Computed values

Ni₃CoSi₄ (R3)
functional: PBEsol
DOS within ~0.2 eV of E_F: 0.272 states/eV per atom

TiN (titanium(III) nitride), biaxially strained by +2.25% in the (001) plane, cell otherwise fixed
functional: PBE
DOS within ~0.2 eV of E_F: 0.455 states/eV per atom
Fermi-surface average of v_F: 6.631 10⁵ m/s
strain-induced change in total energy: 19.14 meV/atom
mean in-plane normal stress in the tension-positive convention: 13.65 GPa

Fe₂BaP₂ (I4/mmm), P = 10 GPa
functional: rev-vdW-DF2
DOS within ~0.2 eV of E_F: 0.479 states/eV per atom

TiWS₂Se₂ (P3m1)
functional: rev-vdW-DF2
DOS within ~0.2 eV of E_F: 0.322 states/eV per atom

InLaLi₂ (Fm3̄m)
functional: r2SCAN
DOS within ~0.2 eV of E_F: 0.247 states/eV per atom
Fermi-surface average of v_F: 3.932 10⁵ m/s

SnGa₂Ti₂Ge (P4mm), ε = +1% along [110], all other strain components zero
functional: PBEsol
DOS within ~0.2 eV of E_F: 0.666 states/eV per atom
strain-induced change in total energy: 0.976 meV/atom
stress along the uniaxial loading direction (positive for tension): 1.701 GPa

PtNiCu2Al4 (Pmm2)
functional: PBE
DOS within ~0.2 eV of E_F: 0.245 states/eV per atom

ZrNbO₄ (P4̄m2), under biaxial strain of -0.5% in the (110) plane
functional: PBEsol
DOS within ~0.2 eV of E_F: 0.635 states/eV per atom

HfTaC₂ (P6̄m2)
functional: PBE
DOS within ~0.2 eV of E_F: 0.536 states/eV per atom
Fermi-surface average of v_F: 4.125 10⁵ m/s

NiPd₃Ge₄ (Pm), P = 10 GPa
functional: WC
DOS within ~0.2 eV of E_F: 0.258 states/eV per atom

CuCo (R3̄m)
functional: PBE
DOS within ~0.2 eV of E_F: 0.932 states/eV per atom
Fermi-surface average of v_F: 3.568 10⁵ m/s
spin polarization ratio near the Fermi energy: -63.81 %
max. atomic spin moment m_s: 1.626 μB

WGe₂ (tungsten digermanide) (I4/mmm)
functional: LDA
DOS within ~0.2 eV of E_F: 0.277 states/eV per atom
Fermi-surface average of v_F: 4.706 10⁵ m/s

Hf₃GeSn₂ (P6̄m2)
functional: rev-vdW-DF2
DOS within ~0.2 eV of E_F: 0.450 states/eV per atom

NiCoSi (F4̄3m)
functional: r2SCAN
DOS within ~0.2 eV of E_F: 1.152 states/eV per atom
Fermi-surface average of v_F: 2.649 10⁵ m/s
spin polarization ratio near the Fermi energy: -63.42 %
max. atomic spin moment m_s: 1.724 μB

rock-salt hafnium(IV) carbide (Fm3̄m), under biaxial strain of -3% in the (110) plane
functional: PBE
DOS within ~0.2 eV of E_F: 0.141 states/eV per atom
strain-induced change in total energy: 41.99 meV/atom
mean in-plane normal stress in the tension-positive convention: -18.14 GPa

NbTi₂N₃ (P3̄m1), under biaxial strain of +2.4% in the (0001) plane
functional: PBE
DOS within ~0.2 eV of E_F: 0.444 states/eV per atom

GaTi₂C MAX phase, applied [0001]–[112̄0] shear of +3.6%
functional: PBEsol
DOS within ~0.2 eV of E_F: 0.333 states/eV per atom
strain-induced change in total energy: 6.129 meV/atom
τ: 4.039 GPa

Ge₂Ga₂Te₅ (P3̄m1), under biaxial strain of +0.8% in the (0001) plane
functional: rev-vdW-DF2
remark: doubtful
DOS within ~0.2 eV of E_F: 0.393 states/eV per atom
strain-induced change in total energy: 0.904 meV/atom

BiNi₂Sb (P6̄m2)
functional: PBE
DOS within ~0.2 eV of E_F: 0.628 states/eV per atom
Fermi-surface average of v_F: 5.840 10⁵ m/s

Cu₃Pt (C2/m), under biaxial strain of -1.5% in the (100) plane
functional: PBEsol+SOC
DOS within ~0.2 eV of E_F: 0.402 states/eV per atom
Fermi-surface average of v_F: 5.802 10⁵ m/s

Al₂CuPtRu₂ (P4̄m2)
functional: SCAN
DOS within ~0.2 eV of E_F: 0.856 states/eV per atom
spin polarization ratio near the Fermi energy: -26.19 %
max. atomic spin moment m_s: 0.967 μB

AlCuCoTa (P4mm)
functional: PBEsol
DOS within ~0.2 eV of E_F: 0.655 states/eV per atom
Fermi-surface average of v_F: 3.495 10⁵ m/s

Au (Fm-3m)
functional: PBEsol
DOS within ~0.2 eV of E_F: 0.283 states/eV per atom
Fermi-surface average of v_F: 13.39 10⁵ m/s
Voigt–Reuss–Hill shear modulus: 24.73 GPa
VRH-averaged elastic modulus E: 70.87 GPa
C11: 194.4 GPa
C12: 167.0 GPa
observed: shear modulus = 27.9 GPa (fcc), Young's modulus = 81 GPa (fcc, 293 K), C11 = 192.44 GPa (single crystal, 296.5 K), C12 = 157 GPa (fcc, single crystal, 298 K)

MnTe (manganese monotelluride) (P6₃/mmc), applied [0001]–[11̄00] shear of +1.5%
functional: PBEsol
remark: doubtful
DOS within ~0.2 eV of E_F: 0.351 states/eV per atom

Bi₄Ge (I4/mmm)
functional: PBE
DOS within ~0.2 eV of E_F: 0.591 states/eV per atom

In₅Zn (R32), biaxially strained by +1% in the (0001) plane, cell otherwise fixed
functional: PBEsol
DOS within ~0.2 eV of E_F: 0.457 states/eV per atom
mean in-plane normal stress in the tension-positive convention: 0.976 GPa

Al₂In₂Sr (Imm2)
functional: PBEsol
DOS within ~0.2 eV of E_F: 0.251 states/eV per atom

In4AsSb3 (Cmmm)
functional: LDA
DOS within ~0.2 eV of E_F: 0.542 states/eV per atom

BiTi (P6₃/mmc)
functional: r2SCAN
DOS within ~0.2 eV of E_F: 0.902 states/eV per atom
Fermi-surface average of v_F: 2.335 10⁵ m/s

NbTaSe₃ (P2₁/m), P = 6 GPa
functional: r2SCAN+rVV10
DOS within ~0.2 eV of E_F: 0.368 states/eV per atom

InAgAuPd (F4̄3m), under biaxial strain of +1.5% in the (111) plane
functional: r2SCAN
DOS within ~0.2 eV of E_F: 0.300 states/eV per atom
Fermi-surface average of v_F: 12.33 10⁵ m/s

AlPtFeMn (F4̄3m)
functional: RPBE
DOS within ~0.2 eV of E_F: 0.589 states/eV per atom
Fermi-surface average of v_F: 1.557 10⁵ m/s
spin polarization ratio near the Fermi energy: 77.25 %
max. atomic spin moment m_s: 3.075 μB